DFT results

Zn4S3O in Cm, +2.4% biaxial strain in the (010) plane, other dimensions held / PBE+D3(BJ) / directionally averaged hole effective mass (harmonic mean) 0.367 m₀ / total energy per atom referenced to zero strain 11.25 meV atom⁻¹ / ⟨σ_∥⟩ (tension positive) 4.205 GPa